Calculated properties

DFT (PBEsol) predicts that a 2D slab of TaWMo2Se8 has an E_mix (reference: TaMoSe4 and WMoSe4 sheets of the same type) of 6.514 meV/atom.
DFT (PBE) predicts that cubic BaTiO3 (space group Pm-3m) has a maximum zone-centre phonon frequency ω_max of the modelled cell of 706.9 1/cm.